Calculations on the (101) facet of CaSc$_4$Zn$_5$ (P4/mmm) (9.9 Å thick) with HSE yield a density of states within about 0.2 eV of the Fermi level of 0.607 states/eV per atom.

With r²SCAN, we obtain for the (110) surface of Pd2GeSi (P4mm) (14.5 Å film) a density of states within about 0.2 eV of the Fermi level of 0.228 states/eV per atom.

Calculations on the (001) facet of Ti$_4$CSb$_2$ (I4/mmm) (21.0 Å thick) with GGA-PBEsol yield a surface energy of 0.80 J/m².

Calculations on IrCu$_3$ (P6$_3$/mmc) with GGA-PBEsol yield a volume of 12.1 Å³ per atom.

Calculations on the (010) facet of MgZn$_2$S$_2$Se (Imm2) (11.8 Å thick) with LDA yield an ionization potential of 6.17 eV.

With HSE, we obtain for the (110) facet of TiMoGe$_4$ (F222) (8.5 Å thick) a theoretical smallest direct gap of 0.351 eV.

With HSE, we obtain for Cu-site Pb (Pb$_{Cu}$) in Ba$_2$AuCuAs$_2$ (P-6m2) (1 out of 4) a density of states within about 0.4 eV of the Fermi level of 0.159 states/eV per atom.

Calculations on Br-site Te (Te$_{Br}$) in Zr$_2$BrCl$_5$ (Amm2) (1 out of 4) with r²SCAN+D3(BJ) (remark: doubtful) yield a substitution energy of 1.24 eV.

With MS0, we obtain for Ga-site Ge (Ge$_{Ga}$) (12-fold site) in YCu$_4$Ga$_6$ (P-6m2) (1 out of 18) a density of states within about 0.4 eV of the Fermi level of 0.310 states/eV per atom.

With r²SCAN, we obtain for Zr-site Ta (Ta$_{Zr}$) in ZrF$_4$ (zirconium tetrafluoride) (I4$_1$/amd) (1 out of 8) a theoretical widest gap near the Fermi level of 5.386 eV and a theoretical gap between filled and empty levels of 1.113 eV.

Calculations on a neutral vacant Cu site (Va$_{Cu}$) in Pt$_5$Cu$_3$ (R-3m) (Cu-rich case, periodic cell with 32 atoms) with r²SCAN+SOC (remark: doubtful) yield a defect formation energy of 1.17 eV.

Calculations on the (10-10) surface of MnNiSe2 (P-3m1) (6.3 Å film) with r²SCAN yield a mean distance to the nearest neighbour of 2.533 Å, a distance between the film's outermost nuclei of 5.370 Å and a shortest distance between two atoms of 2.508 Å.